Calculations on Sc2 Te3 (P21/m) with HSE06+SOC yield a ratio of electrical conductivity to relaxation time along the highest-conductivity axis at 300 K without doping of 4.6e-05 ×10¹⁸ per Ω m s, a ratio of electrical conductivity to relaxation time along the highest-conductivity axis at 600 K without doping of 0.035 ×10¹⁸ per Ω m s, a ratio of electrical conductivity to relaxation time along the highest-conductivity axis at 900 K without doping of 0.41 ×10¹⁸ per Ω m s, an undoped conductivity-to-relaxation-time ratio in the second most conductive principal direction at 300 K of 4.5e-05 ×10¹⁸ per Ω m s, an undoped conductivity-to-relaxation-time ratio in the second most conductive principal direction at 600 K of 0.035 ×10¹⁸ per Ω m s and an undoped conductivity-to-relaxation-time ratio in the second most conductive principal direction at 900 K of 0.40 ×10¹⁸ per Ω m s.